crystal	symmetry	system	functional	result
Sn2Ge2S4Te3Se	-	two-dimensional (2D) nanosheet	GGA-PBEsol	nearest-neighbor distance averaged over all atoms 2.581 Å; height difference Δz between the highest and lowest atoms 3.371 Å; cell parameter a 7.319 Å; lattice constant b 12.61 Å; average distance between Se and its 3 nearest neighbours 2.590 Å; average distance between Te and its 3 nearest neighbours 2.880 Å
(11-20) Mo2C surface	#164	6.1 Å film	GGA-PBE	nearest-neighbor distance averaged over all atoms 2.059 Å; extent of the slab's atomic coordinates along the surface normal 4.768 Å; shortest nearest-neighbor distance 2.016 Å